DFT results

Co1 H6 K1 Rb2(1 1 0) surface in Fm-3m, no. 225, 11.7 Å slab / PBEsol / specific surface energy 0.40 J m⁻²
Br2 Cd1 O2 Sn2, two-dimensional (2D) nanosheet / LDA / EA 3.72 eV
C4 Cu4 N4 S1 Se3 in R3m, no. 160 / HSE06 / density 3.282 g/cc / mean NN distance 1.506 Å / unit cell dimension a 8.110 Å / unit-cell edge length c 16.71 Å / average S nearest-neighbor distance 1.668 Å / average Se nearest-neighbor distance 1.820 Å
Al2 Fe3 Ge1 in P63/mmc, no. 194, Ni on the Fe site, 1/18 substitution / r2SCAN / substitution energy -0.26 eV